DFT results

Calculations on the aqueous reaction NH2OH + H16O2Si10 (SMILES O[Si]1(O)[SiH]2[SiH2][SiH]3[SiH2][SiH]([SiH2]2)[SiH2][SiH]1[SiH2]3) → H19NO3Si10 (SMILES NO[Si](O)(O)[SiH]1[SiH2][SiH]2[SiH2][SiH2][SiH2][SiH]([SiH2]2)[SiH2]1) (undissociated molecules at 1 mol/L in pure water, no explicit solvent) with PBE0-D3(BJ)/SMD//B3LYP-D4 (remark: checked against only a few measurements) yield a reaction Gibbs energy ΔrG at 25 °C of -44.9 kJ/mol.